When a Ga atom (bonded to 4 O; 2.66 Å from the defect) at interstitial H (charge -1; as a hydroxyl; nearest metals Ga at 2.2 Å, Zn at 2.3 Å, Ga at 2.7 Å, Ga at 2.7 Å and In at 3.0 Å) in amorphous InGaZnO4 is calculated with LAK on r2SCAN geometries (remark: such values missed their lab check; a learned potential made the glass; metals trap two of the electrons, and in HSE06 such forms are almost never as stable as charge +1), the ⁷¹Ga QCC (C_Q) is 14.8 MHz. When a Ga atom (bonded to 5 O; 3.99 Å from the defect) at interstitial H (charge -1; as H on metal; nearest metals Ga at 1.6 Å, Ga at 2.5 Å, Ga at 2.6 Å, Ga at 2.8 Å and Ga at 3.7 Å) in amorphous-phase Ga2O3 is calculated with DFT-r2SCAN (remark: such values missed their lab check; a learned potential made the glass; usually not the lowest form at this charge; includes a lasting rearrangement of the glass), the ⁷¹Ga QCC (C_Q) is -11.5 MHz and the quadrupolar asymmetry parameter ηQ is 0.80.